Within HSE06 on r²SCAN geometries, a Ga atom (bonded to 5 O; 3.32 Å from the defect) at an O vacancy (charge +2; the missing O was bonded to 3 Ga; nearest metals Ga at 1.6 Å, Ga at 2.1 Å, Ga at 2.2 Å, Ga at 3.1 Å and Ga at 3.3 Å) in amorphous Ga2O3 (remark: such values missed their lab check; a learned potential made the glass; includes a lasting rearrangement of the glass) is found to have a ⁷¹Ga quadrupolar coupling constant C_Q of 27.4 MHz.

the surface reaction MoO2Cl2_ads → MoOCl2_ads + O_ads on Mo(110) with 3.6 × 10¹⁴ cm⁻² of preadsorbed C2H5 (1.12 nm² cell) was studied in r²SCAN+rVV10//rev-vdW-DF2 (remark: the same calculation in rev-vdW-DF2 missed its lab check on clean surfaces' barriers; the layer rearranges into a higher form than its reference, and a lower one may exist), where its apparent activation barrier, referenced to the gas-phase reactant equals -5.09 eV and its ETS(covered) − ETS(clean), both relative to the gas phase equals 0.12 eV.

The recoil ejection of F from the surface of F/Al(110) at a coverage of 13.3 atoms/nm² (kick along the outward normal to the F atom, which has 1 F-Al bond to the surface and is outermost, 0.90 nm² cell at 0 K, one trajectory after a recoil of 9.392 eV) was studied in r²SCAN molecular dynamics, where its maximum attractive force on the departing F atom equals 4.10 eV/Å, its height gained by the fluorine atom at the force maximum equals 0.80 angstrom, its ejection angle from the surface normal as the F clears the surface equals 28 °, its kinetic energy of F parallel to the surface at the moment of escape equals 0.47 eV, its slab kinetic energy as the F atom clears the surface equals 0.61 eV and its max atomic displacement (slab atoms, at the time of F escape) equals 0.65 angstrom.

An N atom (in C2H6N; bonded to 2 C, and to 2 Zn of the surface) of the adsorbed product of the step Sn(NMe2)4 → Sn(NMe2)3* + NMe2* on clean wurtzite ZnO(10-10) (coverage 0.75 per nm²) was studied in PBEsol ΔSCF on r²SCAN+rVV10 geometries (remark: its lab check passed, but had no case like this; the product may have lower forms), where its N 1s binding energy (referenced to the vacuum level of the adsorbate-free surface, calibrated to one measured line) equals 403.22 eV.

The band of the wag of NH2 bonded to Hf and Si (the 3rd highest in wavenumber of 4 such; one mode per cell) at the reacting site after the step N-H* + HfI4 → N-HfI3* + HI on β-Si3N4(0001) with 6.0 NH2/nm² and 6.0 NH/nm² (1.5 nm² cell) was studied in PBEsol (remark: not checked against measurements; the product may have lower forms; rough, from few k-points), where its IIR per cell (in-plane, x + y) equals 300 km/mol.

Within r²SCAN with half a core hole, an O atom (neighbours Zn at 2.02 Å (which has 4 O), Zn at 2.04 Å (4 O), In at 2.12 Å (5 O), Zn at 2.21 Å (5 O); 2.69 Å from the defect) at an O vacancy (charge +2; the missing O was bonded to 2 In and 1 Zn; nearest metals Zn at 2.1 Å, In at 2.2 Å, In at 2.3 Å, In at 3.3 Å and Zn at 3.5 Å) in amorphous indium gallium zinc oxide with an atomic ratio of In:Ga:Zn = 2:1:3 (remark: such values missed their lab check; a learned potential made the glass) is found to have an O K-edge XANES onset shift (same atom, with defect minus without) of -0.67 eV and an O K-edge NEXAFS centroid shift referenced to the same atom without the defect of 0.46 eV.

An O dangling bond (backed by two Hf) (charge -1; 1.2 Å into the amorphous HfO2 from the interface; nearest its centre are O at 0.0 Å, Hf at 2.0 Å and Hf at 2.0 Å) in a stack of amorphous HfO2/monolayer WS2 stack was studied in PBEsol on HSE06+D3(BJ) geometries (remark: atoms' shifts narrowly missed their lab check; one small model of the interface), where its initial-state Hf 4f BE with the defect minus that without it, for one atom 3.8 Å from the defect center equals -0.23 eV and its initial-state O 1s BE with the defect minus that without it, for one atom 3.9 Å from the defect center equals -0.31 eV.

The Ca-Mn pair (Ca(Ga)–Mn(Ga)) in gallium mononitride (GaN) (charge -1, spin 2, about Cs symmetry, nucleus: Mn with 4 N at 1.87 to 2.04 Å, part of the defect and with the most spin) was studied in DD-PBE0 on HSE06 geometries (remark: not checked against measurements), where its manganese-55 quadrupolar coupling constant equals 44.2 MHz.